Calculated properties

r2SCAN+rVV10 run on I4/mmm Ba2ZrS4(001) on I4/mmm CaO2(001) finished: work of separation (WoS) = 0.55 J m⁻², shortest film–substrate distance = 2.66 Å, interface dipole = -0.23 eV
r2SCAN+rVV10 run on I-42d AgAlTe2(110) on I41/amd ZrSiO4(110) finished: work of separation (WoS) = 0.57 J m⁻², shortest film–substrate distance = 1.81 Å, interface dipole = 0.32 eV
r2SCAN+rVV10 run on C2/m Ga2O3(100) on Immm Li2PdO2(001) finished: work of separation (WoS) = 1.14 J m⁻², shortest film–substrate distance = 1.85 Å, interface dipole = 1.52 eV
r2SCAN+rVV10 run on P6/mmm LaZn5(11-21) on Fm-3m LaP(100) (remark: this method failed a lab check: work of separation) finished: work of separation (WoS) = 1.30 J m⁻²
r2SCAN+rVV10 run on Cmcm Zr3AlN(001) on R32 Ni3Se2(01-12) finished: work of separation (WoS) = 3.09 J m⁻², shortest film–substrate distance = 2.34 Å, contact potential difference Φ(film) − Φ(substrate) = -1.02 eV
r2SCAN+rVV10 run on tetragonal MnIr(110) grown on cubic GaAs(110) (remark: this method failed a lab check: work of separation) finished: work of separation (WoS) = 2.81 J m⁻²
r2SCAN+rVV10 run on hexagonal Re(0001) grown on L10 NbIr(101) finished: work of separation (WoS) = 5.50 J m⁻², shortest film–substrate distance = 2.70 Å, contact potential difference Φ(film) − Φ(substrate) = 0.55 eV
r2SCAN+rVV10 run on trigonal Cs₂PtC₂(101̄0) grown on tetragonal CuGaSe₂(103) finished: work of separation (WoS) = 0.47 J m⁻², shortest film–substrate distance = 3.35 Å, interface dipole = -3.15 eV
r2SCAN+rVV10 run on orthorhombic Co₂Si(001) grown on rock-salt HoS(100) finished: work of separation (WoS) = 2.24 J m⁻², shortest film–substrate distance = 2.33 Å, contact potential difference Φ(film) − Φ(substrate) = 2.42 eV
r2SCAN+rVV10 run on D03 Fe₃Si(111) grown on cubic TiW(111) [bcc (111)] finished: work of separation (WoS) = 4.72 J m⁻², shortest film–substrate distance = 2.33 Å, contact potential difference Φ(film) − Φ(substrate) = 0.65 eV
r2SCAN+rVV10 run on rock-salt ThP(100) grown on orthorhombic OsAs₂(010) (remark: this method failed a lab check: work of separation) finished: work of separation (WoS) = 1.34 J m⁻²
r2SCAN+rVV10 run on GaSe(0001) (P6₃/mmc) grown on zircon-type HfSiO₄(101) finished: work of separation (WoS) = 0.48 J m⁻², shortest film–substrate distance = 2.93 Å, interface dipole = -0.44 eV
r2SCAN+rVV10 run on Rh(111) on HfSi2(101) (C49 structure) (remark: this method failed its lab check) finished: interfacial cleavage energy = 4.61 J m⁻², W_adh (upper limit 2 × metal surface energy) = 4.61 J m⁻², θc = 43 degrees
r2SCAN+rVV10 run on tetragonal TiAl₃(101) grown on tetragonal HgCdTe₂(001) [zincblende (100)] (remark: this method failed a lab check: work of separation) finished: work of separation (WoS) = 1.44 J m⁻²
r2SCAN+rVV10 run on rutile RuO₂(100) grown on fluorite-type NiSi₂(110) finished: work of separation (WoS) = 2.92 J m⁻², shortest film–substrate distance = 1.64 Å, contact potential difference Φ(film) − Φ(substrate) = 1.08 eV
r2SCAN+rVV10 run on P63/mmc InSe(0001) on R-3m NaTmS2(0001) finished: work of separation (WoS) = 0.30 J m⁻², shortest film–substrate distance = 3.18 Å, interface dipole = 0.85 eV